Calculated properties

Ta$_2$AuCu (space group Pmmm) by WC -> near-Fermi-level density of states (DOS, window half-width ≈ 0.2 eV) 0.738 states/eV per atom, ⟨v$_F$⟩ 4.769 10⁵ m/s
LiAuB$_2$C$_2$ (space group P$\bar{3}$m1) by r2SCAN+rVV10 -> near-Fermi-level density of states (DOS, window half-width ≈ 0.2 eV) 0.253 states/eV per atom
InAl$_2$N$_2$As (space group P3m1) by PW91 -> near-Fermi-level density of states (DOS, window half-width ≈ 0.2 eV) 0.122 states/eV per atom
molybdenum mononitride (space group P6$_3$/mmc), +3% biaxial strain in the (0001) plane, other dimensions held by PBE -> near-Fermi-level density of states (DOS, window half-width ≈ 0.2 eV) 0.440 states/eV per atom, strain energy 40.93 meV atom⁻¹, mean biaxial stress (tension positive) 20.58 GPa
orthorhombic palladium monogermanide, +3.6% shear strain between [100] and [001] by PBE -> near-Fermi-level density of states (DOS, window half-width ≈ 0.2 eV) 0.267 states/eV per atom, strain energy 5.179 meV atom⁻¹, τ$_{shear}$ 2.730 GPa
KLaFeTaO$_6$ (space group P4mm), on the lattice of KLaAlTaO6 by r2SCAN+rVV10 -> near-Fermi-level density of states (DOS, window half-width ≈ 0.2 eV) 0.101 states/eV per atom, spin polarization near the Fermi level -14.85 %, maximum site-projected spin moment 3.727 μ_B
B2 ScAl (space group Pm-3m) by r²SCAN -> near-Fermi-level density of states (DOS, window half-width ≈ 0.2 eV) 0.378 states/eV per atom, ⟨v$_F$⟩ 5.004 10⁵ m/s
TiCrCo$_4$ (space group F$\bar{4}$3m), -0.75% biaxial strain in the (001) plane by PBE -> near-Fermi-level density of states (DOS, window half-width ≈ 0.2 eV) 1.450 states/eV per atom, spin polarization near the Fermi level -9.99 %, maximum site-projected spin moment 2.384 μ_B, strain energy 1.258 meV atom⁻¹, mean biaxial stress (tension positive) -1.876 GPa
Fe₄ZnB₄Si (space group #65), nonmagnetic calculation by PBEsol -> near-Fermi-level density of states (DOS, window half-width ≈ 0.2 eV) 0.611 states/eV per atom, energy relative to the ferromagnetically initialized state 19.84 meV per Fe atom
MoGe (space group P6/mmm), on the lattice of FeGe by AM05 -> near-Fermi-level density of states (DOS, window half-width ≈ 0.2 eV) 0.400 states/eV per atom
SnRuSr₂O₆ (space group #12), under +3% shear between [010] and [001] by PBEsol -> near-Fermi-level density of states (DOS, window half-width ≈ 0.2 eV) 0.491 states/eV per atom, spin polarization near the Fermi level -99.41 %, maximum site-projected spin moment 1.373 μ_B, strain energy 1.698 meV atom⁻¹, τ$_{shear}$ 1.421 GPa
C15 LaRh$_2$ (space group Fd$\bar{3}$m) by PBEsol (remark: doubtful) -> near-Fermi-level density of states (DOS, window half-width ≈ 0.2 eV) 0.498 states/eV per atom
Ti$_2$GaAl (space group Pmmm), -1% biaxial strain in the (001) plane by LDA -> near-Fermi-level density of states (DOS, window half-width ≈ 0.2 eV) 0.843 states/eV per atom
AlBAs$_2$ (space group P3m1) by optB88-vdW -> near-Fermi-level density of states (DOS, window half-width ≈ 0.2 eV) 0.299 states/eV per atom
SbTe (space group P63/mmc) by AM05 (remark: doubtful) -> near-Fermi-level density of states (DOS, window half-width ≈ 0.2 eV) 0.727 states/eV per atom
LuAuSn (space group F-43m), -0.8% uniaxial strain along [001] by PW91 -> near-Fermi-level density of states (DOS, window half-width ≈ 0.2 eV) 0.076 states/eV per atom
MnCo$_7$ (space group Cmm2), +1% uniaxial strain along [100] by PBE -> near-Fermi-level density of states (DOS, window half-width ≈ 0.2 eV) 1.184 states/eV per atom, spin polarization near the Fermi level -30.29 %, maximum site-projected spin moment 2.702 μ_B, strain energy 0.773 meV atom⁻¹, σ$_{uniaxial}$ (tensile > 0) 2.050 GPa
AgIn2Sn2 (space group I4/mmm) by PBE+D3(BJ) -> near-Fermi-level density of states (DOS, window half-width ≈ 0.2 eV) 0.411 states/eV per atom
NbTiMoN$_3$ (space group Amm2), -0.8% biaxial strain in the (001) plane by PBEsol -> near-Fermi-level density of states (DOS, window half-width ≈ 0.2 eV) 0.144 states/eV per atom, strain energy 3.467 meV atom⁻¹, mean biaxial stress (tension positive) -6.441 GPa
hexagonal rhenium diboride, at 6 GPa by TPSS -> near-Fermi-level density of states (DOS, window half-width ≈ 0.2 eV) 0.213 states/eV per atom
TaVSe$_5$ (space group I4mm), at 4.5 GPa by TPSS -> near-Fermi-level density of states (DOS, window half-width ≈ 0.2 eV) 0.610 states/eV per atom, maximum site-projected spin moment 0.000 μ_B
NbWS$_2$Se$_2$, two-dimensional structure, +3% biaxial strain in its plane by PBEsol -> near-Fermi-level density of states (DOS, window half-width ≈ 0.2 eV) 0.462 states/eV per atom, strain energy 24.36 meV atom⁻¹, average in-plane stress (tensile positive) 4.043 N/m
CuNi$_2$Sn (space group Fm$\bar{3}$m) by revPBE -> near-Fermi-level density of states (DOS, window half-width ≈ 0.2 eV) 0.599 states/eV per atom, ⟨v$_F$⟩ 5.714 10⁵ m/s
CaF2-type cobalt disilicide by LDA -> near-Fermi-level density of states (DOS, window half-width ≈ 0.2 eV) 0.330 states/eV per atom, ⟨v$_F$⟩ 7.758 10⁵ m/s, Hill shear modulus 76.37 GPa, aggregate Young's modulus Y (VRH) 203.5 GPa, second-order elastic constant C$_{11}$ 273.9 GPa, second-order elastic constant C$_{12}$ 166.6 GPa [experiment: Young's modulus 160 GPa, C11 225 GPa (single crystal, 298 K, ultrasonic), C12 138 GPa (single crystal, 298 K, ultrasonic)]
LaPd$_3$B (space group Pm$\bar{3}$m) by LAK -> near-Fermi-level density of states (DOS, window half-width ≈ 0.2 eV) 0.815 states/eV per atom
SnSb (space group P6/mmm) by r²SCAN -> near-Fermi-level density of states (DOS, window half-width ≈ 0.2 eV) 0.492 states/eV per atom, ⟨v$_F$⟩ 14.01 10⁵ m/s
Li3N-type sodium nitride, +2.25% shear strain between [0001] and [1-100] by PBEsol (remark: doubtful) -> near-Fermi-level density of states (DOS, window half-width ≈ 0.2 eV) 0.101 states/eV per atom
Co$_4$AgCu$_3$ (space group I4/mmm), +1.6% uniaxial strain along [001] by LDA -> near-Fermi-level density of states (DOS, window half-width ≈ 0.2 eV) 1.042 states/eV per atom, spin polarization near the Fermi level -72.62 %, maximum site-projected spin moment 1.757 μ_B
ZrTaCoSi2 (space group I-4m2), -2% biaxial strain in the (001) plane by PBE -> near-Fermi-level density of states (DOS, window half-width ≈ 0.2 eV) 0.702 states/eV per atom, spin polarization near the Fermi level 4.64 %, maximum site-projected spin moment 1.114 μ_B, strain energy 10.80 meV atom⁻¹, mean biaxial stress (tension positive) -5.406 GPa
SrAl4 (space group I4/mmm), +1.5% uniaxial strain along [001] by PBE (remark: doubtful) -> near-Fermi-level density of states (DOS, window half-width ≈ 0.2 eV) 0.250 states/eV per atom
RuCoSi2 (space group P21), -3% biaxial strain in the (001) plane by r²SCAN (remark: doubtful: the average over energy may be far from the value at the Fermi level itself, and can even change the other way) -> near-Fermi-level density of states (DOS, window half-width ≈ 0.2 eV) 0.117 states/eV per atom, spin polarization near the Fermi level -3.12 %
MoSnS$_4$ (space group P$\bar{3}$m1) by LDA (VWN) -> near-Fermi-level density of states (DOS, window half-width ≈ 0.2 eV) 0.232 states/eV per atom